crystal	case	method	remark	result
(111)-oriented Si with 100% of its top-layer atoms carrying one CH$_3$ apiece	etch step (*Si)3Si(CH3) + H2O(g) + H2O(g) → (*Si)2Si(CH3)(OH) + *SiH + H2O(g) (H2O breaking the Si-Si back bond, with a second H2O as the proton's relay), 1.15 nm² cell	r2SCAN+rVV10	the saddle covers only a later part of the step	ZPE(TS) − ZPE(adsorbed reactant) -0.03 eV; ΔE$_{ZPE}$ of the transition state vs. separated reactants 0.08 eV
bare Cu(111) facet	reaction BCl3 → BCl2* + Cl* (dissociative adsorption), 0.88 nm² cell	r2SCAN+rVV10	-	zero-point correction to E$_a$ from the adsorbed state -0.02 eV; ΔE$_{ZPE}$ of the TS with respect to the separated reactants -0.04 eV; ZPE contribution to the adsorption energy of the precursor state before reaction -0.02 eV; ZPE correction to the reaction energy, separated reactants → product -0.04 eV
amorphous SiO$_2$ (4.1 OH/nm²)	etch step (*O)3SiF + HF(g) + H2O(g) → (*O)2SiF2 + *OH + H2O(g) (HF breaking the Si-O back bond, with H2O as the proton's relay), at a site where one Si atom starts bonded to F at 1.59, O at 1.60, O at 1.62, O at 1.63 Å, 1.45 nm² cell	r2SCAN+rVV10	one patch of a glass that a learned potential made; one site of one small amorphous model; the reference surface relaxed to a lower form; the surface is metastable, as it has a lower form	zero-point vibrational energy correction to the barrier from the adsorbed state -0.04 eV; ZPVE correction to the saddle-point energy relative to isolated reactants 0.14 eV; zero-point energy correction to the co-adsorption energy of the reactant pair before reaction 0.18 eV; zero-point energy correction to the reaction energy, from separated reactants to separated products 0.09 eV
clean Si(001)-2×1, with its top three layers of Ge	reaction PH3(g) → PH2* + H* (dissociative adsorption) at the two atoms of one dimer (bare Ge and bare Ge), 2.36 nm² cell	r2SCAN+rVV10	-	zero-point correction to E$_a$ from the adsorbed state -0.11 eV; ΔE$_{ZPE}$ of the TS with respect to the separated reactants -0.02 eV; ZPE contribution to the adsorption energy of the precursor state before reaction 0.08 eV; ZPE correction to the reaction energy, separated reactants → product 0.04 eV
monoclinic HfO$_2$($\bar{1}$11) ALD starting surface with 2.3 terminal hydroxyls and 2.3 bridging hydroxyls (OH) per nm²	reaction O-H* + Hf(OtBu)4 → O-Hf(OtBu)3* + tBuOH (first ligand exchange), 1.31 nm² cell	r2SCAN+rVV10	crowded by its periodic images	zero-point correction to E$_a$ from the adsorbed state -0.11 eV; ΔE$_{ZPE}$ of the TS with respect to the separated reactants -0.12 eV
fluorinated anatase TiO2(101), with 5.2 terminal F and 5.2 bridging F per nm²	etch step *TiF2 + *O + HF(g) + H2O(g) → *TiF2-F + *O-H + H2O(g) (HF splitting its H-F bond over TiF2 and O, with H2O as the proton's relay), 1.16 nm² cell	r2SCAN+rVV10	the saddle covers only a later part of the step	zero-point vibrational energy correction to the barrier from the adsorbed state 0.04 eV; ZPVE correction to the saddle-point energy relative to isolated reactants 0.21 eV
a-Si$_3$N$_4$ (4.3 F nm⁻², 4.3 NH nm⁻²)	etch step (*N)3SiF + HF(g) + H2O(g) → (*N)2SiF2 + *NH + H2O(g) (HF breaking the Si-N back bond, with H2O as the proton's relay), at the Si that starts bonded to F at 1.58, N at 1.73, N at 1.77 and N at 1.80 Å, whose 1.77 Å bond breaks, 1.16 nm² cell	r2SCAN+rVV10	one patch of a glass that a learned potential made; one site of one small amorphous model; the surface is metastable, as it has a lower form	ZPE(TS) − ZPE(adsorbed reactant) -0.08 eV; ΔE$_{ZPE}$ of the transition state vs. separated reactants 0.09 eV; zero-point contribution to the pre-reaction co-adsorption energy of the two molecules 0.16 eV
otherwise bare Si$_{0.25}$Ge$_{0.75}$(001)-2×1	reaction Cl* + H* → HCl(g) (recombinative desorption) at neighbouring atoms of two dimers in one row (Si-Cl and Si-H), 2.51 nm² cell	r2SCAN+rVV10	one random arrangement of the alloy; the saddle may be that of another motion	ZPE correction to the barrier -0.05 eV
otherwise clean Ge(001)-2×1	reaction SiH2* → Si* + H2(g) (elimination from an adsorbed fragment; the group's H leaves with one of its own H atoms) bridging neighbouring atoms of two dimers in one row (Ge and Ge), 2.56 nm² cell	r2SCAN+rVV10	-	ZPE correction to the barrier -0.12 eV; change in zero-point energy on reaction to the separated products -0.15 eV
bare Co(0001) facet	reaction aniline → NHPh* + H* (dissociative adsorption), 0.84 nm² cell	r2SCAN+rVV10	-	zero-point correction to E$_a$ from the adsorbed state -0.21 eV; ΔE$_{ZPE}$ of the TS with respect to the separated reactants -0.25 eV; ZPE contribution to the adsorption energy of the precursor state before reaction -0.04 eV; ZPE correction to the reaction energy, separated reactants → product -0.19 eV
fluorinated β-Ga2O3(010), with 11.6 F per nm²	ligand transfer F* + SiCl4 → Cl* + SiFCl3, which hands Cl to a top Ga atom (originally bonded to 3 F and 2 O; already with 1 Cl in place of as many F), 1.37 nm² cell	r2SCAN+rVV10	the surface is metastable, as it has a lower form	zero-point vibrational energy correction to the barrier from the adsorbed state -0.01 eV; ZPVE correction to the saddle-point energy relative to isolated reactants 0.01 eV; zero-point energy contribution to the adsorption energy prior to reaction 0.02 eV; zero-point energy correction to the reaction energy, from separated reactants to separated products 0.01 eV
bare Pt(111)	reaction MoO2Cl2 → MoO2Cl* + Cl* (dissociative adsorption), 1.07 nm² cell	r2SCAN+rVV10	its electronic state is in doubt; the saddle covers only a later part of the step; the saddle may be that of another motion	zero-point correction to the activation barrier, from the start of the path -0.01 eV; ΔE$_{ZPE}$ of the TS with respect to the separated reactants 0.00 eV
free sheet of graphene	etch step O3(g) → O (on 2 C) + O2 (near the surface, with no covalent bond to it) (O3 breaking its O-O bond), 1.30 nm² cell	r2SCAN+rVV10	its electronic state is in doubt	zero-point vibrational energy correction to the barrier from the adsorbed state -0.02 eV; ZPVE correction to the saddle-point energy relative to isolated reactants 0.00 eV; zero-point energy contribution to the adsorption energy prior to reaction 0.02 eV; ZPE correction to the reaction energy (separated reactants → product) 0.02 eV
clean GaAs (110)	reaction Te (adatom) + As (top layer) → Te (top layer) + As (adatom) (an adatom's exchange into the top layer), 1.35 nm² cell	r2SCAN+rVV10	its electronic state is in doubt	ZPE correction to the barrier -0.01 eV
OH-terminated α-Al$_2$O$_3$(0001) with a bridging-OH coverage of 15.3 per nm²	reaction O-H* + WCl5 → O-WCl4* + HCl (first ligand exchange), 1.37 nm² cell	r2SCAN+rVV10	the saddle covers only part of the step	zero-point correction to E$_a$ from the adsorbed state -0.09 eV; ΔE$_{ZPE}$ of the TS with respect to the separated reactants -0.12 eV
Ag(111) + 0.9 Cl nm⁻² (terrace)	etch step *Ag + *Cl → AgCl(g) (the Ag is an adatom, and takes Cl from the terrace), 1.15 nm² cell	r2SCAN+rVV10	the saddle may be that of another motion	ΔZPE of the barrier -0.01 eV
Ru(0001) with 1.0 F per nm² on its terrace	etch step *RuF + *F → RuF2(g) (the Ru is an adatom, and takes F from the terrace), 1.01 nm² cell	r2SCAN+rVV10	-	ΔZPE of the barrier -0.01 eV
bare Ir(111) facet	reaction Me* + H* → CH4 (ligand's removal by adsorbed hydrogen; following CH4 → Me* + H*), 1.02 nm² cell	r2SCAN+rVV10	-	ZPE correction to the barrier -0.04 eV; change in zero-point energy on reaction to the separated products 0.05 eV
Si$_{0.75}$Ge$_{0.25}$(001)-(2×1) at the Si in-plane lattice parameter (ε = −1.0%), otherwise clean	reaction Cl* + H* → HCl(g) (recombinative desorption) at the two atoms of one dimer (Ge-Cl and Ge-H), 2.36 nm² cell	r2SCAN+rVV10	one random arrangement of the alloy	ZPE correction to the barrier -0.08 eV; change in zero-point energy on reaction to the separated products -0.06 eV
clean silicon (001) 2×1 surface under an equibiaxial in-plane strain of −3.0%	reaction Pb (adatom) + Si (top layer) → Pb (top layer) + Si (adatom) (an adatom's exchange into the top layer), 2.22 nm² cell	r2SCAN+rVV10	a structure isn't fully relaxed	ZPE correction to the barrier -0.02 eV
bare Al(111) facet	reaction SiMe3(NMe2) → SiMe3* + NMe2* (dissociative adsorption), 1.10 nm² cell	r2SCAN+rVV10	-	zero-point correction to E$_a$ from the adsorbed state -0.04 eV; ΔE$_{ZPE}$ of the TS with respect to the separated reactants -0.06 eV; ZPE contribution to the adsorption energy of the precursor state before reaction -0.01 eV; ZPE correction to the reaction energy, separated reactants → product -0.03 eV
clean GaAs(001)-β2(2×4)	reaction PH3(g) → PH2* + H* (dissociative adsorption; PH2 goes to the Ga atom and H to the As atom) at a threefold atom at the trench's edge and the dimer atom that it bears (bare Ga and bare As), 2.55 nm² cell	r2SCAN+rVV10	-	zero-point correction to E$_a$ from the adsorbed state -0.11 eV; ΔE$_{ZPE}$ of the TS with respect to the separated reactants -0.03 eV; ZPE contribution to the adsorption energy of the precursor state before reaction 0.07 eV; ZPE correction to the reaction energy, separated reactants → product 0.03 eV
4H-polytype SiC, (000$\bar{1}$) surface with bilayer steps, remaining dangling bonds terminated by H	reaction SiCl4(g) → SiCl3* + Cl* (dissociative adsorption; SiCl3 goes to the C atom and Cl to the Si atom) at an atom of a step's edge and the lower terrace's nearest (bare Si and bare C), 2.62 nm² cell	r2SCAN+rVV10	-	zero-point correction to E$_a$ from the adsorbed state 0.03 eV; ΔE$_{ZPE}$ of the TS with respect to the separated reactants 0.03 eV; ZPE contribution to the adsorption energy of the precursor state before reaction 0.01 eV; ZPE correction to the reaction energy, separated reactants → product 0.03 eV